m-hafnium oxide, complex of F incorporated on the O sublattice and Ba incorporated on the Hf sublattice (FO–BaHf), charge -3, on the O site with 3 Hf at 2.04 to 2.14 Å, atom: Ba with 8 O at 2.37 to 3.33 Å and 1 F at 2.51 Å, part of the defect
functional: PBEsol ΔSCF on r2SCAN geometries
remark: such values missed their lab check, which had only other elements
core-level Ba 3d binding-energy shift (relative to Ba on Hf's site at charge -2): 0.10 eV

elementary step cyclo[CH2CH2CHCHCHCHCHCH]* → cyclo[CH2CHCHCHCHCHCHCH]* + H* on η2-phase CuAl(001) with mixed Al/Cu termination (lattice setting b < c < a)
functional: harmonic transition-state theory on RPBE//rev-vdW-DF2
log10 of the forward rate constant in s⁻¹ (200 °C): -0.2
log10 of the forward rate constant in s⁻¹ (300 °C): 2.1
log10 of the forward rate constant in s⁻¹ (400 °C): 3.7
log10 of the backward rate constant in s⁻¹ (300 °C, per site at unit coverages): 5.7
log10 of the reaction probability per collision from the gas (300 °C): -4.3

16-formula-unit anatase TiO2 cell containing 1 W_Ti and 2 N_O, lowest-energy configuration found, zero stress, space group Pm
functional: r2SCAN+rVV10
remark: not checked against measurements
effective coordination number of W: 5.1
largest displacement of W from its ideal site: 0.26 Å
largest displacement of O from its ideal site: 0.09 Å
largest displacement of N from its ideal site: 0.14 Å

CoSi2 in Fm-3m, interstitial Rh
functional: r²SCAN
remark: not checked against measurements; it pushes an atom of Co off its site
solution energy (against bulk Rh): -0.81 eV

Q³ α-cristobalite SiO2(101) surface (4.9 SiOH nm⁻²), band of the Si-O stretch of OH bonded to Si (one mode per cell) at the reacting site after the step O-SiMe3* + InMe3 → O-InMe2* + SiMe4 (earlier: SiMe3(NMe2) binds at O-H and loses NMe2 as HNMe2), computational cell 1.6 nm² in area
functional: GGA-PBEsol
remark: not checked against measurements; another conformer than in r2SCAN+rVV10; the product may have lower forms; rough, from few k-points
infrared intensity (per cell, summed over both in-plane directions): 280 km/mol

pristine Nb(110), ordered monolayer of the phosphonic acid C6H7O3P (R-PO(OH)2 → RPO3H* + ½ H2, R = phenyl), 3.72 molecules/nm², 2 per cell
functional: r2SCAN+rVV10 on rev-vdW-DF2 geometries
remark: not checked against measurements
work function of the uncoated surface: 4.67 eV

initial complex formed between Al(C2H5)3 and PH3 in the gas phase before protolytic cleavage to Al(C2H5)2(PH2) and C2H6, multiplicity = 1
functional: r2SCAN-D4//ωB97X-D3(BJ)
remark: not checked against measurements
enthalpy at 298 K relative to the separated reactants: -48.6 kJ/mol

O3 adsorbed on the (211) face of rhodium already covered with 1.7 cyclopentadienyl ligands per square nanometer, slab area 1.78 × 10⁻¹⁴ cm² per cell
functional: RPBE//rev-vdW-DF2
remark: the same calculation in rev-vdW-DF2 missed its lab check on clean surfaces; an adsorbed state may be short-lived; it may split as it lands; the search may have missed a lower arrangement of the layer
adsorption energy (negative if bound): -2.54 eV

amorphous-phase GeSe2, reaction Se-Se + CH3OH → Se-OCH3 + H-Se of one molecule with one Se-Se bond, at one typical 2.35 Å bond, attacked Se bonded to 1 Se and 1 Ge, leaving Se bonded to 1 Se and 1 Ge at 100° to the bond
functional: PBE0-D3(BJ) on r2SCAN+rVV10 geometries
remark: barely checked against measurements; a learned potential made the glass; probably about 0.2 eV too low, to judge by coupled cluster on molecules; the highest of 2 saddles
transition-state energy (relative to the free gas and the empty glass): 2.31 eV
activation barrier (from the molecule's lowest state beside the bond): 2.79 eV

Ti2AlC in P63/mmc, No. 194, vacancy-mediated Pt diffusion, substitutional on the Al site, paired with V_Al
functional: r²SCAN
remark: this method missed its lab check; diffusion in real samples may be far faster
activation energy of diffusion with equilibrium vacancies (against bulk Al): 3.71 eV

H2O + Hf(OH)3(NHHfF3) reaction yielding Hf(OH)3(NH2) + HfF3(OH) in water, 1 mol dm⁻³ in pure water, undissociated forms, no explicit solvent
functional: LC-ωPBE-D3(BJ)/SMD//B3LYP-D4
remark: checked against only a few measurements
Gibbs energy of reaction at 25 °C: -59.4 kJ/mol

polar orthorhombic HfO2 (space group 29) with cation-site In at 6.25% and compensating O vacancies on 1.56% of the O sublattice, -2% biaxial strain relative to the polar phase's (001) plane, lowest-energy orientation for this phase, one Hf30In2O63 SQS cell
functional: r2SCAN+rVV10
effective coordination number of In: 6.1
mean bond length of In: 2.175 Å
effective coordination number of Hf: 6.7
mean bond length of Hf: 2.127 Å
effective coordination number of O: 3.4
mean bond length of O: 2.128 Å